Computed values

SOGGA predicts that Mg5FeY3 [P-62m, no. 189] (with the lattice vectors of Y3FeIn5) has a D(E) averaged from about 0.2 eV below to about 0.2 eV above EF of 1.224 states/eV per atom, a spin polarisation of the electronic states near the Fermi level of -17.19 % and a largest atomic spin magnetic moment of 2.181 μ_B.
AM05 predicts that BaCa2Sn [Cmcm] has a D(E) averaged from about 0.2 eV below to about 0.2 eV above EF of 0.605 states/eV per atom.
TM gives Si5C3 [P-4m2, no. 115] (remark: doubtful: the k-mesh, or the interpolation on it, may be too coarse) a D(E) averaged from about 0.2 eV below to about 0.2 eV above EF of 0.239 states/eV per atom.
vdW-DF3-opt1 gives MnP-type MoAs [Pnma] (+1.5% uniaxial strain along [010], other dimensions held) a D(E) averaged from about 0.2 eV below to about 0.2 eV above EF of 0.612 states/eV per atom.
GGA-PBEsol gives Nb2Fe3Ni [R-3m] (spins parallel) a D(E) averaged from about 0.2 eV below to about 0.2 eV above EF of 1.007 states/eV per atom, a spin polarisation of the electronic states near the Fermi level of 23.21 % and a largest atomic spin magnetic moment of 1.143 μ_B.
r²SCAN predicts that a nanosheet of MoNb2S6 has a D(E) averaged from about 0.2 eV below to about 0.2 eV above EF of 0.688 states/eV per atom.
GGA-PBEsol gives TaV2MoO6 [R3] (+0.8% biaxial strain in the (0001) plane) (remark: doubtful) a D(E) averaged from about 0.2 eV below to about 0.2 eV above EF of 0.402 states/eV per atom, a spin polarisation of the electronic states near the Fermi level of 72.25 %, an energy difference ΔE with respect to the unstrained lattice of 1.153 meV per atom and a ⟨σ∥⟩ (tension positive) of 2.135 GPa.
WC gives a nanosheet of Nb2S3Te a D(E) averaged from about 0.2 eV below to about 0.2 eV above EF of 0.832 states/eV per atom.